DFT results

When gaseous Nb(NH2)⁺ (cation of: amidoniobium) is calculated with ωB97M-V//ωB97X-D3(BJ), the spin multiplicity of the lowest electronic state is 4.
When gaseous AlH(CF3)⁻ (anion of: hydrido(trifluoromethyl)aluminium) is calculated with ωB97M-V//ωB97X-D3(BJ), the spin multiplicity of the lowest electronic state is 1.
We ran ωB97M-V//ωB97X-D3(BJ) on gaseous Nb(NH2)2 (name: diamidoniobium) and found that its spin multiplicity of the lowest electronic state is 4.
When gaseous SiHFI⁺ (cation of: fluoroiodosilyl radical) is calculated with ωB97M-V//ωB97X-D3(BJ), the spin multiplicity of the lowest electronic state is 1.